Crystal & Symmetry & System & Functional & Result \\
\hline
Ba4ZnGa12Sn4P6 & I-43m & - & DFT-r2SCAN & ΔH_f -0.50 eV/atom \\
monoclinic Ti4Be4Pb2Ba3O17 & C2 & - & DFT-r2SCAN & modulus of elasticity in shear 63 GPa; elastic modulus 160 GPa \\
orthorhombic MoWS4 & Pmma & temperature: 300 & r²SCAN+rVV10 & κ_L,c(300 K) from DFT (r2SCAN) + phonon BTE 74.56 W m⁻¹ K⁻¹; isotope effect P = κ_pure/κ_nat − 1 on the lattice thermal conductivity at 300 K in vdW-corrected r2SCAN 12.6 % \\
rhombohedral CrCoO3 & R3c & - & DFT-HSE06 & calculated band-gap energy 2.87 eV \\